We ran r2SCAN+rVV10 on a surface Ru atom (bonded to O and 9 Ru, and to Cl of the adsorbate; 1.1 Å below the adsorbate-free surface's top heavy atom; one of 2 alike) beside reacted MoOCl4 (split into Cl3MoO (on O and Ru) and Cl (on Ru)) on 0.25 ML O(hcp)/Ru(0001)-(2×2) (surface coverage 0.99 nm⁻²) (remark: other products may be lower) and found that its Ru–O bond length is 2.02 Å, its smallest bond length d(Ru–Ru) is 2.57 Å, its d_max(Ru–Ru) is 2.86 Å and its Ru–Cl bond length to the adsorbate is 2.51 Å.
We ran r2SCAN on antiperovskite InLa₃C (relaxed using the r2SCAN functional) and found that its ballistic conductance per unit area across the (001) plane is 0.199 ×10¹⁵ S/m², its ballistic conductance per unit area across the (110) plane is 0.196 ×10¹⁵ S/m² and its ballistic conductance per unit area across the (111) plane is 0.199 ×10¹⁵ S/m².
We ran RPBE on niobium(III) nitride (NbN) [Fm3̄m] ([111] tensile deformation with full transverse and shear relaxation) (remark: in r2SCAN the structure is unstable, or nearly so, even before it's strained) and found that its true tensile stress σ at ε = 15% is 24.1 GPa, its true tensile stress σ at ε = 17.5% is 30.5 GPa, its true tensile stress σ at ε = 20% is 37.5 GPa, its true tensile stress σ at ε = 22.5% is 44.8 GPa, its true tensile stress σ at ε = 25% is 52.1 GPa and its true tensile stress σ at ε = 27.5% is 58.8 GPa.
We ran r2SCAN+rVV10 on the reaction O-H* + WF6 → O-WF5* + HF on methylated amorphous SiO2 (a model of SiOCH), with 2.8 Si-CH3 and 1.4 OH per nm² (1.45 nm² cell) (remark: not checked against measurements; one patch of a glass that a learned potential made; the slab may have a lower form) and found that its reaction energy from the separated reactants to the adsorbed products is -0.35 eV, its reaction energy including product desorption, relative to the separated reactants is -0.18 eV and its desorption energy of the gaseous by-product is 0.17 eV.